Crystal & Theory & Radius of the largest interstitial hole, to the nearest nucleus [Å] \\
\hline
Σ29(730) symmetric tilt grain boundary about the [001] axis in fcc Ir & r2SCAN & 2.20 \\